First-principles data

Compound, Symmetry, System, Theory, Remark, Specific surface energy [J/m2]
Nb5In intermetallic, "C2/m, monoclinic", (111) surface, r2SCAN, -, 2.19
gadolinium nickel carbide GdNiC2, "Amm2, orthorhombic", (211) surface, r2SCAN, -, 1.68
niobium telluride Nb3Te4, "P63/m, hexagonal", (21-30) surface, PBEsol, -, 0.73
indium gallium nitride InGaN2, "I-42d, tetragonal", (111) surface, r2SCAN+rVV10, may be polar, 2.38
PtSbI(001) surface, "Pmmn, orthorhombic", -, r2SCAN+rVV10, -, 0.15
Y2CoSn6 intermetallic, "Cmmm, orthorhombic", "(010) surface, no spin", r2SCAN, -, 0.89
Sc2Al3 intermetallic, "Fdd2, orthorhombic", (120) surface, r2SCAN+rVV10, -, 1.55
thorium tungsten boride ThWB4, "Cmmm, orthorhombic", (010) surface, r2SCAN+rVV10, -, 2.64